Crystal & Symmetry & System & Functional & Remark & Result \\
\hline
TaN & P-6m2 & Sn migration by the vacancy mechanism, on N's site, paired with a vacancy of N, rich limits set by the pure elements or spontaneous vacancies, ignoring other compounds & r²SCAN & this method missed its lab check; may not be converged with the cell's size; a structure wasn't relaxed in its final electronic state; diffusion in real samples may be far faster & activation energy for diffusion including vacancy formation in the tantalum-rich limit 6.50 eV; activation energy for diffusion including vacancy formation in the nitrogen-rich limit 9.15 eV \\
NbAl3 & I4/mmm & Re migration by the vacancy mechanism, starting from Re on Al's site and a vacancy of Al, whose lowest pair has Re moved to Nb's site, rich limits set by the pure elements or spontaneous vacancies, ignoring other compounds & RPBE on r2SCAN geometries & the same calculation in r2SCAN missed its lab check; an upper bound; diffusion in real samples may be far faster & activation energy for diffusion including vacancy formation in the niobium-rich limit 2.26 eV; activation energy for diffusion including vacancy formation in the aluminum-rich limit 2.82 eV \\
ZrC & Fm-3m & Mo migration by the vacancy mechanism, on Zr's site, paired with a vacancy of Zr, rich limits set by the pure elements or spontaneous vacancies, ignoring other compounds & RPBE on r2SCAN geometries & the same calculation in r2SCAN missed its lab check; a lower path may be missing; diffusion in real samples may be far faster & activation energy for diffusion including vacancy formation in the zirconium-rich limit 11.10 eV; activation energy for diffusion including vacancy formation in the carbon-rich limit 10.22 eV \\